Calculated properties

Calculations on the (11-20) surface of CuPt-ordered Ga2PAs (R3m) (3.9 Å film) with r2SCAN (remark: doubtful: it includes the strain energy of another functional's geometry) yield a surface energy of 0.62 J/m2.
Calculations on the (100) surface of PtPdSi (I-4m2) (6.0 Å film) with vdW-DF-cx (remark: doubtful: it includes the strain energy of another functional's geometry) yield a surface energy of 1.65 J/m2.
With r2SCAN, we obtain for the (100) facet of Ga2Al3Sb5 (Imm2) (6.5 Å slab) a surface energy of 0.65 J/m2.
Calculations on the (110) surface of rock-salt SnSe (Fm-3m) (8.4 Å film) with rev-vdW-DF2 yield a surface energy of 0.39 J/m2.